SrMgNi$_{2}$Si$_{2}$ (P-3m1, trigonal) by SevenNet-0 (machine-learned potential) -> energy of formation -0.50 eV per atom
ScNiZn (Imma) by DFT-PBEsol -> energy of formation -0.44 eV per atom
ordered Zr$_{0.5}$Ti$_{0.5}$Al$_{3}$ (P4/nmm, tetragonal), 2 + 2 superlattice by r2SCAN+rVV10 -> energy of formation -0.48 eV per atom
Be$_{8}$CoIrAl$_{2}$ (P-4m2, tetragonal), 1 + 1 superlattice by DFT-HSE06 -> energy of formation -0.46 eV per atom
TiSnS$_{4}$ (P-4m2, tetragonal), 2 + 2 superlattice by DFT-PBEsol -> energy of formation -0.86 eV per atom
MnRhCoGa (F-43m, cubic) by SOGGA -> energy of formation -0.35 eV per atom
rocksalt potassium bromide (Fm-3m, cubic) by DFT-PBEsol -> energy of formation -1.85 eV per atom [expt.: formation enthalpy -93.7 kcal/mol (NaCl type, 298 K)]
CoCu$_{2}$Ni$_{2}$ (I4mm, tetragonal) by DFT-PBEsol -> energy of formation 0.06 eV per atom
Pd$_{6}$CuAuIn$_{2}$ (P-1, triclinic), 2 + 2 superlattice by DFT-HSE06 -> energy of formation -0.51 eV per atom
AgCd$_{5}$ (P4/mmm, tetragonal) by DFT-PBEsol -> energy of formation 0.00 eV per atom
Cu2C2N2SeS (Pm), 3 + 3 superlattice by DFT-PBEsol -> energy of formation 0.23 eV per atom
Nb$_{2}$S$_{3}$ (P2$_{1}$/m, monoclinic) by PET-MAD-S 1.6 (machine-learned potential) -> energy of formation -1.30 eV per atom
L21 NbCo$_{2}$Ga by MACE-MPA-0 (machine-learned potential) -> energy of formation -0.31 eV per atom
A15 Ta$_{3}$Au (Pm-3n, cubic) by MS1 (remark: doubtful: it includes the strain energy of another functional's geometry) -> energy of formation -0.13 eV per atom
Cu$_{2}$Sn (Pnma, orthorhombic) by PET-OMAD-S (machine-learned potential) -> energy of formation 0.05 eV per atom
VWC$_{2}$ (Imm2, orthorhombic) by r2SCAN-L (remark: doubtful: it includes the strain energy of another functional's geometry) -> energy of formation -0.19 eV per atom
Y$_{2}$Co$_{3}$RuGe$_{4}$ (P-4m2, tetragonal) by PET-OMat-S (machine-learned potential) -> energy of formation -0.61 eV per atom
Cd$_{2}$MgSe$_{2}$Te (Imm2, orthorhombic) by DFT-r2SCAN -> energy of formation -0.88 eV per atom
TaMoRhCu5 (Cm), 2 + 2 superlattice by PET-OMat-S (machine-learned potential) -> energy of formation 0.14 eV per atom
KNaNbCl$_{2}$Br$_{4}$ (C2/m, monoclinic), 2 + 2 superlattice by SevenNet-0 (machine-learned potential) -> energy of formation -1.45 eV per atom
CaPbTl2Se2Br2 (R3m), 2 + 2 superlattice by DFT (LDA) (remark: doubtful: it includes the strain energy of another functional's geometry) -> energy of formation -1.19 eV per atom
ZrTiIr (Imma, orthorhombic) by GAM -> energy of formation -0.64 eV per atom
HgSnSe (Cmme, orthorhombic) by PBEsol+D3(BJ) (remark: doubtful: it includes the strain energy of another functional's geometry) -> energy of formation -0.24 eV per atom
Ga$_{2}$GeTe (R-3m, rhombohedral) by DFT-r2SCAN -> energy of formation 0.04 eV per atom
Ti$_{3}$Nb$_{3}$Si$_{2}$ (Pmm2, orthorhombic), 1 + 1 superlattice by TPSS -> energy of formation -0.37 eV per atom
cobalt digermanide (I4/mcm, tetragonal) by DFT-PBEsol -> energy of formation -0.22 eV per atom
Pt4CoNi (P4/mmm), 1 + 1 superlattice by DFT-r2SCAN -> energy of formation -0.14 eV per atom
ZrNbVMn (P4/mmm), 1 + 1 superlattice by DFT-r2SCAN -> energy of formation 0.14 eV per atom
YBiO3 (P3m1), 1 + 1 superlattice by DFT-PBEsol -> energy of formation -2.43 eV per atom
Sr2Y2CuAgSeSTe4 (Cm), 2 + 2 superlattice by MACE-MPA-0 (machine-learned potential) -> energy of formation -1.34 eV per atom
CuAgAs₂S₂ (P2₁/c), 2/2 superlattice by SG4 -> energy of formation -0.06 eV per atom
niobium monosulfide (P-6m2, hexagonal) by DFT-PBEsol -> energy of formation -1.09 eV per atom